Formula & Symmetry & System & Method & Remark & Result & measured \\
\hline
CrB-type tantalum monoboride & - & (001)-oriented surface, d_slab = 9.4 Å & DFT-r2SCAN & - & work function 3.6 eV & TaB (Cmcm): work function = 2.9 eV \\
Mg2Si2Zn & P2/c, monoclinic & (001)-oriented surface, d_slab = 6.7 Å & PBE+D4 & doubtful: it includes the strain energy of another functional's geometry & surface energy 1.0 J/m2 & - \\